DFT results

BiCd₄Na₄P₂Sb in Pm was studied in PBEsol, where its shear sound speed (polycrystalline) equals 1.838 km/s and its Debye temperature (elastic) equals 210.2 K. AuBr₃I₂K₂ in P1 was studied in mBEEF (remark: doubtful), where its me* equals 0.29 m0. intermetallic CoCuSn₄(101) in P4/mmm (7.2 Å film) was studied in HSE06 (remark: doubtful: the cells may be in different spin or electronic states, so their differences needn't come from the stated change), where its vacuum work function equals 4.48 eV. Within HSE06, a neutral Ga interstitial in CuInGa4Se8 in P-42m (28-atom cell) is found to have a calculated width of the largest electronic gap close to EF of 1.373 eV and a calculated HOMO-LUMO energy gap ΔEHL of 0.000 eV. Re substituting for Sr (9-fold site) in Ruddlesden–Popper Sr3Ti2O7 in I4/mmm (1 in 12) was studied in HSE06 (remark: doubtful: two programs disagree under PBEsol), where its largest single-site spin moment (m_max) equals 0.488 μB. The (11-20) surface of SrNiF6 in R-3m (10.7 Å film) was studied in PBEsol, where its surface energy σ equals 0.19 J/m^2. Within PBEsol, a neutral native B interstitial in magnesium nickel boride Mg₂Ni₃B in R3̄m (24-atom cell, from the pure elements) is found to have a ΔEf of 0.65 eV. Within HSE06, In5AsP3Sb in P1 (remark: doubtful: it includes the strain energy of another functional's geometry) is found to have an In₅As₄Sb–In₅P₄Sb mixing energy (I4̄ endmembers as reference) of 1.174 meV per atom. Within PBEsol, Ge substituting for Co in Heusler MnCo2Si in Fm-3m (1 in 16) is found to have a N(E) within ~0.4 eV of EF of 0.440 states/eV per atom, a near-EF spin polarization of 23.56 %, a total magnetization of the cell of 40.81 μB and a largest single-site spin moment (m_max) of 3.010 μB. The (100) surface of Sc5Co in C2/m (10.1 Å film) was studied in r2SCAN, where its vacuum work function equals 3.17 eV. Within LDA, the lanthanum bismuth selenide La₃BiSe₂ in P3̄m1 is found to have a calculated VBM–CBM gap of 0.00 eV. Within TM, the (101) surface plane of iridium germanide Ir₃Ge in I4/mcm (4.4 Å film) is found to have a N(E) within ~0.2 eV of EF of 1.008 states/eV per atom.